Computed values

## cyclo[CH(O)CH2CH2CHCHCH] adsorbed on Mo(110)
rev-vdW-DF2 results
minimum bond length from adsorbed-species oxygen to surface molybdenum: 2.10 Å
minimum bond length from adsorbed-species carbon to surface molybdenum: 2.16 Å
adsorbate O–C bond length: 1.45 Å
r_max(C–C), adsorbate-internal bonds: 1.55 Å